First-principles data

DFT (r2SCAN) gives Cs3HBr2 (P-6m2) an electron band mass of 0.44 m0.

DFT (PBEsol) predicts that Cs3CdBr5 (I4/mcm, tetragonal) (same cell size and shape as Cs3ZnBr5) has an electron band mass of 0.42 m0.